Computed values

Calculations on ZnSnGePAs (P1, no. 1) with optB86b-vdW yield a DOS within ~0.2 eV of EF of 0.042 states/eV per atom.

Calculations on Hf4CrN5 (R-3m) with rev-vdW-DF2 yield a DOS within ~0.2 eV of EF of 0.299 states/eV per atom, a degree of spin polarisation around EF of -22.48 % and a largest atomic spin magnetic moment of 2.090 μB.

Calculations on Mo2B (P-31m, no. 162) (in the Mo2C lattice) with r²SCAN yield a DOS within ~0.2 eV of EF of 0.458 states/eV per atom.

Calculations on Co4Ga3Sn (P4/mmm, no. 123) with MS2 yield a DOS within ~0.2 eV of EF of 0.461 states/eV per atom.

With GFN1-xTB (tight binding), we obtain for a sheet of NbMoS4 a DOS within ~0.2 eV of EF of 0.848 states/eV per atom.

With r²SCAN, we obtain for NbV4Au5 (P4/mmm, no. 123) a DOS within ~0.2 eV of EF of 1.071 states/eV per atom.

With HSE, we obtain for PtCu6Pb (P-6m2, no. 187) (remark: doubtful: the k-mesh, or the interpolation on it, may be too coarse) a DOS within ~0.2 eV of EF of 0.183 states/eV per atom.

With GAM, we obtain for Hf2CoCu3Al2 (P3m1, no. 156) (+1.6% [11-20] uniaxial strain, lateral dimensions fixed) a DOS within ~0.2 eV of EF of 0.589 states/eV per atom, a strain energy of 2.596 meV atom⁻¹ and a uniaxial stress (tension positive) of 3.696 GPa.

Calculations on Pd4PtSe (C2/m, no. 12) (in the Pd4PtTe lattice) with GGA-PBEsol yield a DOS within ~0.2 eV of EF of 1.190 states/eV per atom.

With LDA, we obtain for ordered Sc2Al0.5In0.5Si2 (P4/m, no. 83) a DOS within ~0.2 eV of EF of 0.368 states/eV per atom.

Calculations on In5N4P (R3m, no. 160) (uniaxial strain ε = +1% along [11-20]) with GGA-PBEsol yield a DOS within ~0.2 eV of EF of 0.061 states/eV per atom, a strain energy of 0.601 meV atom⁻¹ and a uniaxial stress (tension positive) of 1.185 GPa.

Calculations on CoNiAgCu (Pmm2, no. 25) (uniaxial strain ε = -0.5% along [001]) with GGA-PBEsol yield a DOS within ~0.2 eV of EF of 1.141 states/eV per atom, an average band velocity magnitude at EF of 2.415 10⁵ m/s, a degree of spin polarisation around EF of -65.00 %, a largest atomic spin magnetic moment of 1.663 μB, a magnetocrystalline anisotropy energy (MAE, easy axis positive) of 0.065 meV atom⁻¹ and a magneto-crystalline anisotropy energy (MAE) per volume (positive values favour an easy axis) of 0.853 MJ/m³.